1. amorphous HfO2 with 6.7 OH per nm², MoCl5 adsorbed on a full inhibitor layer of bis(dimethylamino)dimethylsilane (bound by SiMe2(NMe2)2 + H* → SiC4H12N* + C2H7N; 1.7 per nm²), less one molecule per cell,, 1.19 nm² cell, gas at 10 Pa: transition-state theory on optB88-vdW//r²SCAN+rVV10 (remark: not checked against measurements; its electronic state is in doubt; one patch of a glass that a learned potential made; with estimated vibrations) log10 of the equilibrium fractional coverage of the molecular (non-dissociated) precursor state at 400 °C, ignoring its reactions -7.6